Computed values

When a Σ5 twist (100) grain boundary in Cu with O in hole 2 and S for its tight atom is calculated with LDA (CP2K, on a learned potential's structure), the specific resistance is 1.065 fΩ m².

We ran r2SCAN (CP2K, on a learned potential's structure, mesh ang: 28, transmission mesh ang: 130) on a Σ27(115) grain boundary in Cu with a vacancy at the tight site in a 2-fold supercell and found that its specific resistance is 0.124 fΩ m².

We ran LDA (SIESTA, on a learned potential's structure, single-ζ) on a Ru (10-13) GB with O segregated to interstice 1, C to the expanded substitutional site and S to the compressed substitutional site and found that its specific resistance is 1.213 fΩ m².

When the O-doped Cu Σ3(110) twist GB (dopant on the small-volume substitutional site) is calculated with LDA (CP2K, on a learned potential's structure, grid ry: 600, mesh ang: 28, transmission mesh ang: 130), the specific resistance is 0.586 fΩ m².

We ran LDA (SIESTA, on a learned potential's structure, single-ζ) on a Σ3(111) grain boundary in Cu, second form, with C for its roomy atom and its tight atom taken out, in a 5-fold cell and found that its specific resistance is 0.455 fΩ m².

When a Σ11(332) grain boundary in Mo with substitutional O at the loose site is calculated with r2SCAN (our DFT code, on a learned potential's structure, cutoff ev: 520, lead ang: 32, mesh ang: 28, transmission mesh ang: 130), the specific resistance is 0.921 fΩ m².

We ran r2SCAN (CP2K, on a learned potential's structure, mesh ang: 28, transmission mesh ang: 130) on the Σ5(310) grain boundary of W doped interstitially with S at site 1 and found that its specific resistance is 1.941 fΩ m².

When W Σ11(332) GB + B_i (site 2) + O_i (site 3) + Si_W (loose site) is calculated with LDA (CP2K, on a learned potential's structure, f shell: True), the specific resistance is 1.453 fΩ m².

We ran r2SCAN (CP2K, on a learned potential's structure, mesh ang: 28, transmission mesh ang: 130) on the Rh Σ5(210) grain boundary with substitutional N at the tight site and found that its specific resistance is 0.453 fΩ m².

When the Ru (10-12) GB with O at both interstitial site 1 and the large-volume substitutional site is calculated with LDA (CP2K, on a learned potential's structure), the specific resistance is 0.711 fΩ m².

We ran r2SCAN (our DFT code, on a learned potential's structure) on the Rh Σ9(221) grain boundary with B, O and S at interstitial sites 1, 2 and 3 respectively and found that its specific resistance is 0.86 fΩ m².

When a Σ11(113) Rh grain boundary with B segregated to interstitial site 1 is calculated with r2SCAN (CP2K, on a learned potential's structure, mesh ang: 28, transmission mesh ang: 130), the specific resistance is 0.348 fΩ m².

We ran LDA (CP2K, on a learned potential's structure) on a Σ13(134) Mo grain boundary with O and C at interstitial sites 1 and 3, respectively and found that its specific resistance is 1.147 fΩ m².

When a Σ11(113) Mo grain boundary with S segregated to interstitial site 1 is calculated with LDA (CP2K, on a learned potential's structure, mesh ang: 28, transmission mesh ang: 130), the specific resistance is 1.127 fΩ m².

We ran r2SCAN (our DFT code, on a learned potential's structure) on a Σ11(113) Ir grain boundary with C segregated to interstitial site 1 and found that its specific resistance is 0.502 fΩ m².

We ran r2SCAN (CP2K, on a learned potential's structure, mesh ang: 28, transmission mesh ang: 130) on a Σ11(332) grain boundary in Mo with C for its tight atom and found that its specific resistance is 0.786 fΩ m².

When a Σ19(331) grain boundary in Co with N at interstitial site 1 is calculated with r2SCAN (our DFT code, mesh ang: 32, transmission mesh ang: 130), the specific resistance is 1.026 fΩ m².

We ran LDA (CP2K, on a learned potential's structure) on a (10-14) grain boundary in Ru with O in hole 1 and N in hole 3 and found that its specific resistance is 0.724 fΩ m².

We ran LDA (CP2K, on a learned potential's structure, mesh ang: 28, transmission mesh ang: 130) on a (21-30) grain boundary in Ru, second form and found that its specific resistance is 1.040 fΩ m².

We ran r2SCAN (our DFT code, on a learned potential's structure, mesh ang: 28, transmission mesh ang: 130) on a Σ3(112) grain boundary in Ir with F at interstitial site 1 and found that its specific resistance is 0.78 fΩ m².

When the Σ17(530) Mo GB with S_i (site 1) + C_i (site 3) is calculated with r2SCAN (our DFT code, on a learned potential's structure), the specific resistance is 1.358 fΩ m².

We ran LDA (SIESTA, on a learned potential's structure, basis: double-ζ polarised, mesh ang: 28, transmission mesh ang: 130) on the Σ5(310) grain boundary of W doped interstitially with Cl at site 1 and found that its specific resistance is 1.650 fΩ m².

When a Ru (11-23) grain boundary with interstitial S at sites 1 and 2, a vacancy at the loose site and substitutional O at the tight site is calculated with r2SCAN (CP2K, on a learned potential's structure), the specific resistance is 0.917 fΩ m².

We ran LDA (SIESTA, relaxed, basis: double-ζ polarised, mesh ang: 32, transmission mesh ang: 130) on the Σ5(210) grain boundary of Co doped interstitially with S at site 1 and found that its specific resistance is 0.924 fΩ m².

We ran r2SCAN (CP2K, on a learned potential's structure, mesh ang: 28, transmission mesh ang: 130) on a Σ9(114) grain boundary in Cu with S at interstitial site 1 and C at the loose substitutional site and found that its specific resistance is 0.796 fΩ m².

We ran LDA (CP2K, on a learned potential's structure) on a Σ5(310) grain boundary in Cu with S for its tight atom and found that its specific resistance is 0.726 fΩ m².

We ran r2SCAN (our DFT code, on a learned potential's structure) on the Σ17(530) Mo GB with S_i (site 1) + O_i (site 3) and found that its specific resistance is 1.281 fΩ m².

We ran r2SCAN (CP2K, on a learned potential's structure, f shell: True, mesh ang: 28, transmission mesh ang: 130) on the Ru (21-30) grain boundary with substitutional C at the loose site and found that its specific resistance is 0.979 fΩ m².

We ran r2SCAN (our DFT code) on a Σ9(221) grain boundary in Co with F for its roomy atom and found that its specific resistance is 1.042 fΩ m².

When the Σ5(310) grain boundary of W doped interstitially with O at site 1 is calculated with r2SCAN (CP2K, on a learned potential's structure, mesh ang: 28, transmission mesh ang: 130), the specific resistance is 2.129 fΩ m².

When a Σ5 (210) coincidence site lattice (CSL) boundary in Mo is calculated with LDA (SIESTA, unrelaxed, basis: double-ζ polarised, mesh ang: 28, reach ang: 12, transmission mesh ang: 130), the specific resistance is 0.8 fΩ m².